DFT results

Within HSE06, on the structure from r²SCAN, SrCoN in Cmcm is found to have an ion-clamped dielectric constant from the HSE06 hybrid functional of 8.00.